Na<sub>2</sub>SnBi in Pbcm, #57, element: Na by r2SCAN → average Na 1s screening shift 0.49 eV